Formula & Case & Method & Remark & Result \\
\hline
a free-standing (001) film of 6 cation layers cut from monoclinic (P21/c) Hf0.5Zr0.5O2 & Hf and Zr in alternate planes, with 1 NH3 taken up on each face per 27 Å² cell & r2SCAN+rVV10 & not checked against measurements; sensitive to the arrangement of H & mean bond length of NH2 with 2 nearest-neighbour cations at the face of higher vacuum energy 2.26 angstrom; average partial charge (Bader) on NH2 attached to 2 cations on the face where the vacuum level is higher -0.58 e; average bond length of 2-fold coordinated O at the surface with the higher vacuum level 2.01 angstrom; average net Bader charge of O with 2 cation neighbors at the face with the higher E_vac -1.26 e; average bond length of 3-fold coordinated O at the surface with the higher vacuum level 2.12 angstrom; average net Bader charge of O with 3 cation neighbors at the face with the higher E_vac -1.33 e \\
isolated slab with 5 metal-atom layers built from bulk ferroelectric Pca21 HfO2 in the (111) orientation & polar c axis, NH2⁻ groups added to the positive face and H⁺ ions to the negative face, 1 of each per 45 Å² surface cell & r2SCAN+rVV10 & not checked against measurements & average M–(μ_2-NH2) bond length at the P+ surface 2.31 angstrom; ⟨q_Bader⟩ for NH2 coordinated by 2 cations on the positive polar face -0.61 e; avg. O bond length (O CN = 2, positive polar face) 2.01 angstrom; mean net Bader charge of O coordinated to 2 metal atoms at the positive polar face -1.28 e; avg. O bond length (O CN = 3, positive polar face) 2.17 angstrom; mean net Bader charge of O coordinated to 3 metal atoms at the positive polar face -1.33 e \\
substrate-free ZrO2 film 6 cation layers thick, cut parallel to the (100) plane of the antipolar Pbca crystal & hkl in the 10.1 × 5.3 × 5.1 Å cell setting, NH-for-O substitution at 2 per 27 Å² on each face & r2SCAN+rVV10 & not checked against measurements & average M–NH2 bond length for surface NH2 coordinated to 2 cations 2.29 angstrom; mean net Bader charge of NH2 bridging 2 cations at the surface -0.62 e; average metal–oxygen bond distance for surface O bonded to 2 cations 2.01 angstrom; mean Bader charge of 2-coordinate oxygen at the surface -1.28 e; average metal–oxygen bond distance for surface O bonded to 4 cations 2.22 angstrom; mean Bader charge of 4-coordinate oxygen at the surface -1.38 e \\
free-standing β-Ga2O3 (-201) slab (C2/m phase) with 6 cation layers & Miller indices referred to a 12.2 × 3.0 × 5.8 Å cell, 2×1 surface cell, 1 NH3 adsorbed per 45 Å² cell on each surface & r2SCAN+rVV10 & not checked against measurements; sensitive to the arrangement of H & average bond length of NH2 bonded to 2 cations on the surface with the lower vacuum level 2.04 angstrom; average net Bader charge of NH2 with 2 cation neighbors at the lower-vacuum-level surface -0.51 e; mean bond distance from O to its 2 nearest-neighbor cations at the surface where the vacuum level is lower 1.82 angstrom; mean Bader charge on O atoms coordinated by 2 cations on the lower-vacuum-level face -1.27 e; mean bond distance from O to its 3 nearest-neighbor cations at the surface where the vacuum level is lower 1.90 angstrom; mean Bader charge on O atoms coordinated by 3 cations on the lower-vacuum-level face -1.29 e \\